- α-Ge, Pb substitutional, uncharged: DFT (PBEsol) lead–germanium distance for the 4 closest germanium neighbors 2.64 angstrom